Calculated properties

Formula & Case & Theory & Remark & Energy difference between the two polarisation directions (upward minus downward) [J/m2] \\
\hline
MFM capacitor at V = 0 (film: Pca21 Hf0.5Zr0.5O2 (001), both electrodes: RuO2 (100) with O termination) & 8 cation planes thick, ordered alloy, rutile RuO2 strained to fit the film, abrupt single-domain model, polarization counted from cubic fluorite, with 1/2 O removed and 1/2 F added for each outermost cation at its top interface & RPBE on r2SCAN+rVV10 geometries & not checked against measurements; an electrode reconstructed; an energy is sensitive to spin & 0.29 \\
shorted Hf0.5Zr0.5O2-based FeCAP (Pca21 phase, (111) orientation) with Ir(111) electrodes & 6 cation planes thick, ordered alloy, fcc Ir strained to fit the film, abrupt single-domain model, polarization counted from cubic fluorite, with 1/2 F added for each outermost cation at its top interface & PBEsol with a finer k-mesh on r2SCAN+rVV10 geometries & not checked against measurements & -0.44 \\
RuAl/Hf0.5Zr0.5O2/RuAl capacitor (polar Pca2_1 (001) film, (110) electrodes, short-circuited) & 8 cation planes thick, ordered alloy, CsCl-type RuAl strained to fit the film, abrupt single-domain model, polarization counted from cubic fluorite, with 1/2 N added for each outermost cation at its top interface & PBEsol with a finer k-mesh on r2SCAN+rVV10 geometries & not checked against measurements & -0.32 \\
metal–ferroelectric–metal stack (P4mm PbTiO3 (001) film, VN (001) electrodes, short-circuited) & 16-cation-plane film ending in TiO2 below and PbO above, B1 VN in-plane strained to match the film, abrupt monodomain model & PBEsol on r2SCAN+rVV10 geometries & not checked against measurements; the electrode is strained by up to 5.3% & 0.18 \\
tetragonal (P4mm) PbZr0.5Ti0.5O3(001) sandwiched between short-circuited Cu(001) electrodes & 16 cation planes thick, ending in (Zr,Ti)O2 below and PbO above, ordered alloy, fcc Cu strained to fit the film, single domain & RPBE on r2SCAN+rVV10 geometries & not checked against measurements; an interface reacted & -1.05 \\
a shorted capacitor of polar (Pca21) Hf0.5Zr0.5O2 (001) between Mo(110) electrodes & 8 cation planes thick, ordered alloy, bcc Mo strained to fit the film, abrupt single-domain model, polarization counted from cubic fluorite, with Sc in place of all the outermost cations and 1/2 O removed for each outermost cation at its top interface & PBEsol with a finer k-mesh on r2SCAN+rVV10 geometries & not checked against measurements & -0.57 \\
tetragonal (P4mm) PbZr0.5Ti0.5O3(001) sandwiched between short-circuited V(001) electrodes & 16 cation planes thick, ending in (Zr,Ti)O2 below and PbO above, ordered alloy, bcc V strained to fit the film, single domain & LDA on r2SCAN+rVV10 geometries & not checked against measurements; the electrode is strained by up to 5.3%; an interface reacted; an energy is sensitive to spin & 1.38 \\
MFM capacitor at V = 0 (film: Pca21 HfO2 (001), both electrodes: TiN (111) with Ti termination) & 8 cation planes thick, rock-salt TiN strained to fit the film, abrupt single-domain model, polarization counted from cubic fluorite, with 1/2 O removed for each outermost cation at its top interface & LDA on r2SCAN+rVV10 geometries & not checked against measurements & -0.19 \\